Simulation summary

monoclinic Ca₃₆N₁₁HTe₁₈ in C2, #5 was studied in HSEsol, where its theoretical band gap with spin-orbit coupling equals 0.96 eV.
rhombohedral Ca₄TiSnGe₄F₃₀ in R3̄, #148 was studied in HSE06, where its theoretical band gap with spin-orbit coupling equals 4.49 eV.
Within HSE06, triclinic K₁₂BaY₁₃SbS₂₅ in P1, #1 is found to have a theoretical band gap with spin-orbit coupling of 1.85 eV.
triclinic NaGeSi₁₂C₁₂H₉ in P1, #1 was studied in HSEsol, where its theoretical band gap with spin-orbit coupling equals 3.48 eV, its density equals 2.40 g/cm³ and its energy above competing phases equals 52 meV/atom.
trigonal Cs₈PdSn₇I₈O₄₈ in P312, #149 was studied in r2SCANh, where its theoretical band gap with spin-orbit coupling equals 3.64 eV, its density equals 4.80 g/cm³ and its energy above competing phases equals 41 meV/atom.
TiSn27O42 in R3 was studied in HSE06, where its theoretical band gap with spin-orbit coupling equals 2.95 eV.
monoclinic GeSi₁₅C₁₆ in Pm, #6 was studied in HSE06, where its theoretical band gap with spin-orbit coupling equals 2.98 eV.
Within HSE06, orthorhombic Zn₈SeS₇ in Pmn2₁, #31 is found to have a theoretical band gap with spin-orbit coupling of 2.84 eV.
Within HSE06, triclinic Lu₁₇Al₁₅O₄₈ in P1̄, #2 is found to have a theoretical band gap with spin-orbit coupling of 7.35 eV.
Within r2SCANh, triclinic CuMg₃₀GaTi₈N₃₂ in P1, #1 is found to have a theoretical band gap with spin-orbit coupling of 1.87 eV, a density of 3.33 g/cm³ and an energy above competing phases of 63 meV/atom.
Within r2SCANh, triclinic CuMg₃₁Ti₇NbN₃₂ in P1, #1 is found to have a theoretical band gap with spin-orbit coupling of 2.10 eV and an energy above competing phases of 58 meV/atom.
Within HSE06, tetragonal Li₁₂HgCd₅S₁₂ in P4̄2m, #111 is found to have a theoretical band gap with spin-orbit coupling of 2.61 eV.
Ag15InAl16Te8S24 in P1 was studied in HSEsol, where its theoretical band gap with spin-orbit coupling equals 1.77 eV, its density equals 4.48 g/cm³ and its energy above competing phases equals 84 meV/atom.
Within HSEsol, orthorhombic Ca₇Ta₁₆PoO₄₈ in Fmm2, #42 is found to have a theoretical band gap with spin-orbit coupling of 1.94 eV, a density of 7.48 g/cm³ and an energy above competing phases of 95 meV/atom.
Within HSE06, KTl4In5Se10 in I4/mcm is found to have a theoretical band gap with spin-orbit coupling of 1.15 eV.
Mg7Be15In2Te24 in P1 was studied in HSEsol, where its theoretical band gap with spin-orbit coupling equals 1.16 eV, its density equals 4.84 g/cm³ and its energy above competing phases equals 75 meV/atom.
Within HSE06, triclinic Ga₂₇As₂₅N₂ in P1, #1 is found to have a theoretical band gap with spin-orbit coupling of 0.72 eV, a density of 5.33 g/cm³ and an energy above competing phases of 62 meV/atom.
Cs5InTa6F36 in P1 was studied in r²SCAN, where its theoretical band gap with spin-orbit coupling equals 4.61 eV.
Within r2SCAN+U, tetragonal SrV₁₁As₈O₃₅ in P4, #75 is found to have a theoretical band gap with spin-orbit coupling of 2.52 eV.
Within HSE06, Mg2ZnTe3O12 in C2/m is found to have a theoretical band gap with spin-orbit coupling of 3.58 eV, a density of 5.44 g/cm³ and an energy above competing phases of 55 meV/atom.
Within r2SCAN's bands with HSE06's correction to the gap (with spin-orbit coupling), AlGeTe in R-3m (temperature: 300, carriers: holes, doping: 19) is found to have a theoretical band gap with spin-orbit coupling of 1.22 eV.
monoclinic Sr₄HfTi₂O₁₀ in P2₁, #4 was studied in HSE06, where its theoretical band gap with spin-orbit coupling equals 4.01 eV, its density equals 5.82 g/cm³ and its energy above competing phases equals 20 meV/atom.
Within B3LYP, trigonal PtAu₁₈Al₁₈S₃₅ in P3m1, #156 is found to have a theoretical band gap with spin-orbit coupling of 3.01 eV, a density of 6.03 g/cm³ and an energy above competing phases of 60 meV/atom.
cubic AgMg₆GaSe₈ in F4̄3m, #216 was studied in HSE06, where its theoretical band gap with spin-orbit coupling equals 1.13 eV.